According to r²SCAN, In3PTe3 [Cc, #9] has a shear elastic modulus of 19 GPa and a Young's modulus E of 48 GPa.
According to r²SCAN, Ca5Ni2P [I4/mcm] has a shear elastic modulus of 22 GPa and a Young's modulus E of 56.3 GPa.
According to r²SCAN, Y2Re3Ru [P63/mmc, #194] has a shear elastic modulus of 52 GPa and a Young's modulus E of 144 GPa.
According to r²SCAN, CuCdAlTe3 [C2221, #20] has a shear elastic modulus of 21 GPa and a Young's modulus E of 55 GPa.
According to r²SCAN, Mg3Ni4Al2 [P-3m1, #164] has a shear elastic modulus of 55 GPa and a Young's modulus E of 141 GPa.
According to r²SCAN, Y10Sn3Te3 [P-62m, #189] has a shear elastic modulus of 39 GPa and a Young's modulus E of 97 GPa.
According to r²SCAN, Mg2As2O7 [C2] has a shear elastic modulus of 55 GPa and a Young's modulus E of 143 GPa.
According to r²SCAN, Hf2ZrSnN [Cmcm, #63] has a shear elastic modulus of 63 GPa and a Young's modulus E of 167 GPa.
At the r²SCAN level, ZrTi2SnN [Cmcm, #63] shows a shear elastic modulus of 68 GPa and a Young's modulus E of 176 GPa.
At the r²SCAN+rVV10 level, K5Bi2Sb2 [C2/m, #12] shows a shear elastic modulus of 10 GPa and a Young's modulus E of 24 GPa.
At the r²SCAN level, Na5Ag2Tl5 [R-3m] shows a shear elastic modulus of 9 GPa and a Young's modulus E of 24 GPa.
At the r²SCAN+rVV10 level, Ca3YTi4O12 [Pm] shows a shear elastic modulus of 108 GPa and a Young's modulus E of 275 GPa.
At the r²SCAN level, β-trisilicon tetranitride [P63/m, #176] shows a shear elastic modulus of 131 GPa and a Young's modulus E of 336 GPa. Experiment gives Si3N4 (P63/m) a shear modulus of 123 GPa (β) and a Young's modulus of 290 GPa (hot-pressed engineering ceramic).
According to PBEsol, V2AlN [P63/mmc, #194] has a shear elastic modulus of 137 GPa and a Young's modulus E of 331 GPa.
At the r²SCAN+rVV10 level, K2Pd2Sn [P-3m1, #164] shows a shear elastic modulus of 6 GPa and a Young's modulus E of 15 GPa.
According to r²SCAN, YAgCr2O8 [I-4, #82] has a shear elastic modulus of 40 GPa and a Young's modulus E of 107 GPa.
At the PBEsol level, BaRhBi2 [Cmcm, #63] shows a shear elastic modulus of 22 GPa and a Young's modulus E of 59 GPa.
According to r²SCAN, hexagonal WSi2 [P6222] has a shear elastic modulus of 166 GPa and a Young's modulus E of 404 GPa. Experiment gives WSi2 (I4/mmm) a shear modulus of 204 GPa and a Young's modulus of 467.9 GPa.
At the r²SCAN+rVV10 level, Ni2CoSe4 [Cm, #8] shows a shear elastic modulus of 41 GPa and a Young's modulus E of 107 GPa.
At the r²SCAN level, Y3InS6 [Pnnm, #58] shows a shear elastic modulus of 41 GPa and a Young's modulus E of 106 GPa.
According to r²SCAN, Co5Ni3Al18 [Cm, #8] has a shear elastic modulus of 98 GPa and a Young's modulus E of 238 GPa.
At the r²SCAN level, Cu3As [Pm-3m] shows a shear elastic modulus of 40 GPa and a Young's modulus E of 109 GPa.
According to r²SCAN, chalcopyrite TlCuS2 has a shear elastic modulus of 23 GPa and a Young's modulus E of 62 GPa.
According to r²SCAN+rVV10, Pd3Te4 [P-3m1, #164] has a shear elastic modulus of 28 GPa and a Young's modulus E of 76 GPa.